First-principles data

crystal & symmetry & theory & enthalpy of formation [eV atom⁻¹] \\
\hline
VHO & P4/mmm & r2SCAN & -1.15 \\